Simulation summary

| crystal | case | theory | remark | result |
|---|---|---|---|---|
| TiSi2 thermal ALD with sequential Ti[N(CH3)2]4 and Si2H6 pulses on Si-terminated C54-type TiSi2(111) | doses: 10 Pa for 2 s then 100 Pa for 10 s, with 5 s purges | a mean-field microkinetic model on rev-vdW-DF2 (worse than guessing on published processes) | this model missed its lab check; growth from the precursor alone may be false; the model has no sink for the precursor's carbon, so any that stays limits growth; saturation is unsure, as dense layers rebuild the surface; no growth of TiSi2, with solid SiC favoured; that may be false, as this functional puts deposition too far uphill | net GPC (Si, 200 °C) 0.00 atoms/nm²; net GPC (Ti, 200 °C) 0.00 atoms/nm² |
| TaSi2 growth by thermal ALD on the silicon-terminated (10-12) surface of TaSi2 with Ta((CH3)3CN)(N(CH3)2)3 as the first precursor and Si3H8 as the second | doses: 10 Pa for 2 s then 100 Pa for 10 s, with 5 s purges | a mean-field microkinetic model on rev-vdW-DF2 (worse than guessing on published processes) | this model missed its lab check; growth from the precursor alone may be false; the model has no sink for the precursor's carbon, so any that stays limits growth; saturation is unsure, as dense layers rebuild the surface; no growth of TaSi2, with solid SiC favoured; that may be false, as this functional puts deposition too far uphill | net GPC (Si, 200 °C) 0.00 atoms/nm²; net GPC (Ta, 200 °C) 0.00 atoms/nm² |